With r²SCAN+D4, we obtain for Al4O3(AsO4)2 (space group R32) an energy per unit area required to peel a layer from the bulk of 31.3 meV/Å².